Computed values

formula, case, functional, remark, defect-induced initial-state C 1s binding-energy shift for one atom 2.8 Å from the defect center (lower-valued of 2 site types at that distance) [eV], "defect-induced C 1s BE shift without final-state effects (one atom 2.8 Å from the defect center, higher signed value of the 2 site types there) [eV]", defect-induced initial-state C 1s core-level shift for one atom 2.9 Å from the defect center [eV], defect-induced initial-state C 1s core-level shift for one atom 3.0 Å from the defect center [eV], defect-induced initial-state C 1s core-level shift for one atom 3.1 Å from the defect center [eV], defect-induced initial-state C 1s binding-energy shift for one atom 3.2 Å from the defect center (lower-valued of 2 site types at that distance) [eV]
4H-SiC slab with SiO2-covered polar surfaces, "interstitial C (charge +2; 4.2 Å into the 4H-SiC from the interface at the Si face (0001) of 4H-SiC; nearest its centre are C at 0.0 Å, C at 1.2 Å and Si at 1.9 Å) in a stack", PBEsol on HSE06 geometries, atoms' shifts narrowly missed their lab check; one small model of the interface, 1.04, 1.14, 0.91, 0.93, 1.03, 1.00